Simulation summary

Calculations on a cadmium divacancy (VCd–VCd) in cadmium(II) telluride (CdTe) (in the q = -2 charge state) with r2SCAN yield a Bader charge of Cd (one atom 7.4 Å from the defect's centre) of 0.57 e.